Simulation summary

a Ga DB backed by three N atoms near the Al0.25Ga0.75N(0001)/Al2O3 interface (0.9 Å into the Al0.25Ga0.75N from interface 1, the Ga face, (0001), of Al0.25Ga0.75N against Al2O3, total charge 0, reaction: among the atoms of Ga-F + H2O, a step that breaks Ga-F, O-Al, Al-F and O-H and forms O-H, Al-O and Al-F) was studied in RPBE + transition-state theory with a kT/h prefactor (remark: one path at one site in one model; a more direct path may be much lower; not checked against measurements), where its log10 of the zero-point-corrected reverse rate per second (at 125 °C) equals -0.1 and its log10 of the zero-point-corrected reverse rate per second (at 400 °C) equals 5.5.

A Si dangling bond (backed by three Si, a centre of the Pb family) near the interface of SiO2 on Si(001) (0.9 Å into the Si from interface 1, total charge -1, reaction: Si-H + H in a bond of the channel → bare Si + H2) was studied in r2SCAN + transition-state theory with a kT/h prefactor (remark: one path at one site in one model; the bonds that change differ from those named; the same calculation in HSE06 missed its lab check), where its log10 of the zero-point-corrected reverse rate per second (at 125 °C) equals 7.0 and its log10 of the zero-point-corrected reverse rate per second (at 400 °C) equals 9.7.

a V_O defect in the vicinity of the interface between Al2O3 and the As-terminated (001) surface of GaAs (2.5 Å into the amorphous Al2O3 from interface 1, the upper As-terminated (001) face of GaAs against Al2O3, total charge +1, reaction: H in the O vacancy → the vacancy + H on a nearby anion) was studied in r2SCAN + transition-state theory with a kT/h prefactor (remark: one path at one site in one model; the products have a lower arrangement; not checked against measurements), where its log10 of the zero-point-corrected reverse rate per second (at 125 °C) equals 7.3 and its log10 of the zero-point-corrected reverse rate per second (at 400 °C) equals 9.8.

Within r2SCAN + transition-state theory with a kT/h prefactor, three-coordinated Si defect (2 × Si, 1 × O neighbors) near the interface of Si(001) with Al2O3 (0.6 Å into the Si from interface 1, the upper (001) face of Si against Al2O3, total charge 0, reaction: Si• + H2S → Si-SH + H) (remark: one path at one site in one model; the bonds that change differ from those named; the released atom ends up bonded, not free; only one step of a longer route, starting from an intermediate; not checked against measurements) is found to have a log10 of the zero-point-corrected reverse rate per second (at 125 °C) of 10.8 and a log10 of the zero-point-corrected reverse rate per second (at 400 °C) of 11.9.

Within LC-ωPBE + transition-state theory with a kT/h prefactor, a Si dangling-bond defect (nearest neighbors: two O, one Si) near the Si0.75Ge0.25(110)/SiO2 interface with the Si0.75Ge0.25 epitaxially strained to Si (1.4 Å into the amorphous SiO2 from interface 1, total charge 0, reaction: Si• + NH3 → Si-NH2 + H) (remark: one path at one site in one model; the bonds that change differ from those named; the released atom ends up bonded, not free; only one step of a longer route, starting from an intermediate; not checked against measurements) is found to have a log10 of the zero-point-corrected reverse rate per second (at 125 °C) of 6.3 and a log10 of the zero-point-corrected reverse rate per second (at 400 °C) of 9.2.

Within HSE06 + transition-state theory with a kT/h prefactor, an Si2=N• dangling bond near the Si4O5N2/Si(001) interface (3.7 Å into the amorphous Si4O5N2 from interface 2, total charge +1, reaction: N-H → bare N + H on a nearby anion) (remark: one path at one site in one model; the products have a lower arrangement; a carrier stays in the bands, so the reacting atoms have another charge; not checked against measurements) is found to have a log10 of the zero-point-corrected reverse rate per second (at 125 °C) of 9.6 and a log10 of the zero-point-corrected reverse rate per second (at 400 °C) of 11.2.

a Ge DB backed by three Ge atoms near the Ge(001)/GeO2 interface (0.9 Å into the Ge from interface 1, total charge 0, reaction: Ge-Cl + H2O → Ge-OH + HCl) was studied in RPBE + transition-state theory with a kT/h prefactor (remark: one path at one site in one model; the products have a lower arrangement; not checked against measurements), where its log10 of the zero-point-corrected reverse rate per second (at 125 °C) equals 10.0 and its log10 of the zero-point-corrected reverse rate per second (at 400 °C) equals 11.4.

Within r2SCAN+rVV10 + transition-state theory with a kT/h prefactor, a non-defective Si–O bond near the interface of amorphous SiO2 on the β-Ga2O3(-201) surface (1.7 Å into the amorphous SiO2 from interface 1, total charge 0, reaction: Si-O + H2 → Si-H + H-O) (remark: one path at one site in one model; the bonds that change differ from those named; an end point may not be fully relaxed; more than one step, with one saddle converged; not checked against measurements) is found to have a log10 of the zero-point-corrected reverse rate per second (at 125 °C) of -6.4 and a log10 of the zero-point-corrected reverse rate per second (at 400 °C) of 1.7.